First-principles data

Calculations on the Vac_Hf–W_Hf complex in monoclinic HfO₂ (P2₁/c) (lowest formation energy configuration for each q) with HSE (remark: the supercell may bias an open shell's anisotropy; it may have changed its form; not checked against measurements) yield a ΔE_form (-2% biaxial strain, (001) plane, q = -3, EF at VBM) of 239 meV.

With ωB97M(2)//PBE0-D3(BJ), we obtain for the gas-phase reaction Al(N(CH3)2)(CH3)2 → Al(CH3)2 + N(CH3)2 (remark: not checked against measurements) a ΔHr(T = 298 K) of 405.6 kJ/mol.

Calculations on Cl migration by the interstitial mechanism in TaN (P-62m) (at rest Cl takes a site of N and pushes that atom out, at the highest saddle for diffusion in three dimensions, Cl next to 4 Ta and 6 N, host N displaced off the lattice sites) with r²SCAN yield a Cl LVM energy (lowest of 3 modes, fixed host) of 49 meV, an intermediate ħω of the three localized Cl modes in a rigid host lattice of 63 meV and a highest vibrational mode energy ħω of Cl (host atoms fixed) of 69 meV.

With RPBE ΔSCF on r²SCAN+rVV10 geometries, we obtain for a surface Ir atom (bonded to H and 9 Ir; level with the adsorbate-free surface's top heavy atom; one of 2 alike) beside reacted SiH4 (split into SiH (on Ir) and 3 × H (on Ir)) on bare Ir(111) (coverage 0.98 per nm²) (remark: its lab check passed, but had no case like this; other products may be lower) a BE(Ir 4f7/2) relative to the Fermi edge with single-line experimental calibration of 60.36 eV and an Ir 4f7/2 CLS relative to the substrate component of -0.45 eV.

Calculations on the gas-phase dissociative ionization e⁻ + WS → W + S⁺ + 2 e⁻ with B2GP-PLYP-D3(BJ)//ωB97X-D3(BJ) (remark: not checked against measurements; includes a large, rough spin-orbit shift; a ground state's spin is unsure; spin-contaminated) yield a thermochemical onset at 0 K of 15.62 eV.

Calculations on gaseous YCl2(NHMe)⁺ (doublet, cation of: dichloro(methylamido)yttrium) with ωB97X-D3(BJ) yield a centre-to-ligand Y–Cl distance of 2.374 angstrom, an Y–N separation of 2.369 angstrom, a Cl–Y–Cl interatomic angle of 119 degrees, a min ∠Cl-Y-N of 99 degrees and a largest Cl–Y–N bond angle of 100 degrees.

With ωB97M-V//ωB97X-D3(BJ), we obtain for anion dissociation (AsH₂Br⁻ → AsH₂⁻ + Br, gas phase) (remark: not checked against measurements) a reaction energy for dissociation at 0 K of 2.42 eV.

With ωB97M-V//PBE0-D3(BJ), we obtain for the gas-phase reaction [Mg(iPr)2]2 → 2 Mg(iPr)2 (remark: not checked against measurements) an enthalpy of dissociation at 298 K of 110.3 kJ/mol, a free energy change ΔG for the reaction at 298 K, 1 bar of 52 kJ/mol, a free energy change ΔG for the reaction at 500 K, 1 bar of 11 kJ/mol and a free energy change ΔG for the reaction at 700 K, 1 bar of -30 kJ/mol.